Calculated properties

Task: estimate the harmonic transition-state theory on optB88-vdW//rev-vdW-DF2 result for Al(CH3)3I* dissociating to Al(CH3)3* + I* on Al/Cu-terminated η2-CuAl(001) (b < c < a) (remark: the same calculation in rev-vdW-DF2 missed its lab check on barriers; only an estimate, as no saddle converged).
Answer: log10 of the forward rate constant in s⁻¹ (200 °C) 10.0, log10 of the forward rate constant in s⁻¹ (300 °C) 10.6, log10 of the forward rate constant in s⁻¹ (400 °C) 11.1 and log10 of the backward rate constant in s⁻¹ (300 °C, per site at unit coverages) 7.6

Task: estimate the harmonic transition-state theory on rev-vdW-DF2 result for the reaction Ir(cyclo[CH2CH2CHCHCH2CHCHCH])(MeCp)* → Ir(MeCp)* + cyclo[CH2CH2CHCHCH2CHCHCH]* on Ir(100) (remark: this method missed its lab check on barriers; an adsorbate's ring lies on the surface, and has nearly left its metal; close to its periodic image, so may depend on the cell's size; DFT didn't follow the whole path).
Answer: log10 of the forward rate constant in s⁻¹ (200 °C) 1.4, log10 of the forward rate constant in s⁻¹ (300 °C) 3.4 and log10 of the forward rate constant in s⁻¹ (400 °C) 4.8

Task: estimate the harmonic transition-state theory on r2SCAN+rVV10//rev-vdW-DF2 result for the reaction SiI3CH2CHCH2* → SiI2CH2CHCH2* + I* on Ni/Si-terminated NiSi(010) (axes b < a < c) (remark: the same calculation in rev-vdW-DF2 missed its lab check on barriers).
Answer: log10 of the forward rate constant in s⁻¹ (200 °C) 10.5, log10 of the forward rate constant in s⁻¹ (300 °C) 10.9, log10 of the forward rate constant in s⁻¹ (400 °C) 11.2, log10 of the backward rate constant in s⁻¹ (300 °C, per site at unit coverages) -5.5 and log10 of the reaction probability per collision from the gas (300 °C) 0.0

Q: What does harmonic transition-state theory on optB88-vdW//rev-vdW-DF2 give for the reaction NH3* + I* → NH2* + HI* on Mo(110) precovered with 6.2 I per nm² (1.12 nm² cell) (remark: the same calculation in rev-vdW-DF2 missed its lab check on clean surfaces' barriers; the barrier may be too high, as the path starts above the reactants' lowest state)?
A: The log10 of the forward rate constant in s⁻¹ (200 °C, per site at unit coverages) is -5.2, the log10 of the forward rate constant in s⁻¹ (300 °C, per site at unit coverages) is -2.1, the log10 of the forward rate constant in s⁻¹ (400 °C, per site at unit coverages) is 0.2 and the log10 of the backward rate constant in s⁻¹ (300 °C, per site at unit coverages) is 10.6.